DFT results

Compound & Functional & Remark & Electronic dielectric constant & Static dielectric constant \\
\hline
a-Si₀.₈₁B₀.₁₉OxNy (N/(N+O) = 0.06) & r²SCAN+rVV10 & a learned potential made the glass & 2.20 & 3.84 \\
a-SnO₂-MgO-Ga₂O₃ (22.8 mol% MgO and 3.6 mol% Ga₂O₃, balance SnO₂) & r²SCAN+rVV10 & a learned potential made the glass & 4.02 & 14.4 \\
a-Ta₂O₅-SiO₂-ZrO₂ (34.2 mol% SiO₂ and 28.8 mol% ZrO₂, balance Ta₂O₅) & r²SCAN+rVV10 & a learned potential made the glass & 3.77 & 14.7 \\
a-HfO₂-Al₂O₃-TiO₂ (24.2 mol% Al₂O₃ and 9.9 mol% TiO₂, balance HfO₂) & r²SCAN+rVV10 & a learned potential made the glass & 3.96 & 17.2 \\